Calculated properties

- tetragonal CrB (space group I41/amd), (110) surface, 5.1 Å film: SevenNet-0 (machine-learned potential) surface formation energy 3.1 J m⁻²